Computed values

At the r²SCAN-D4//PBE0-D3(BJ) level, the gas-phase reaction Fe(C6H6)(chd) → Fe(chd) + C6H6 (chd: 1,3-cyclohexadiene) (remark: not checked against measurements) shows a bond strength as the dissociation enthalpy at T = 298 K of 261.9 kJ mol⁻¹.
At the r²SCAN+rVV10 level, vacancy-compensated Ba-doped Pca2₁ Hf0.5Zr0.5O2, Ba on 3.12% of cation sites and vacancies on 1.56% of O sites ((001) thin film under +1% epitaxial strain, equal biaxial, one Zr16Hf15BaO63 SQS supercell, single-domain, Cartesian 1 along the longest lattice vector of the polar cell, 3 along +P with fluorite as the zero of polarization) (remark: not checked against measurements) shows an effective piezoelectric coefficient d33,f of a clamped film along the film normal of -5.14 pm/V.
According to r²SCAN, an O atom (neighbours Ga at 1.87 Å (which has 3 O), In at 2.12 Å (6 O), In at 2.21 Å (6 O); 3.26 Å from the defect) at an O vacancy holding one H (charge 0; as H on metal; the missing O was bonded to 2 Ga and 1 Zn; nearest metals Zn at 1.8 Å, Ga at 1.9 Å, Ga at 1.9 Å, Zn at 3.2 Å and In at 3.3 Å) in amorphous InGaZnO4 (remark: a learned potential made the glass; it may ionize in a larger cell; this form is never the stable one in HSE06) has a s-like net spin within the atom's PAW radius of 0.006 electrons and an atomic p spin population (PAW sphere) of 0.029 electrons.
According to harmonic transition-state theory on rev-vdW-DF2, the surface reaction Ti(CH3)Cl* → Ti(CH3)* + Cl* on the Al-terminated γ-TiAl(110) surface (remark: this method missed its lab check on barriers) has a log10 k_fwd (s⁻¹) at 200 °C of 2.5, a log10 k_fwd (s⁻¹) at 300 °C of 4.3, a log10 k_fwd (s⁻¹) at 400 °C of 5.5 and a 300 °C reverse rate constant per site at unit coverages, log10(k/s⁻¹) of 12.2.